Computed values

crystal & case & functional & remark & ΔE$_{rxn}$ per molecule (vs uncoated surface + gas, negative if favourable) [eV] \\
\hline
bare AlN(10$\bar{1}$0) surface & ordered monolayer of the alcohol C12H26O (R-OH → RO* + H*, R = dodecyl, H* on a surface anion), coverage 2.59 molecules nm⁻², 2 per surface cell & BEEF-vdW on rev-vdW-DF2 geometries & not checked against measurements & -3.69 \\
pristine (111) facet of Al & ordered monolayer of the phosphonic acid C6H2F5O3P (R-PO(OH)2 → RPO3H* + ½ H2, R = pentafluorophenyl), coverage 2.9 molecules nm⁻², 1 per surface cell & BEEF-vdW on rev-vdW-DF2 geometries & not checked against measurements; a thicker slab binds a little more weakly & -2.52 \\